HSE06 run on CuZn2Al (Pmm2, #25) (remark: without LO-TO splitting) finished: highest zone-center phonon = 271 cm-1
LDA run on YFCl2 (P63/mmc, #194), on the lattice of YFBr2 (remark: without LO-TO splitting) finished: highest zone-center phonon = 392 cm-1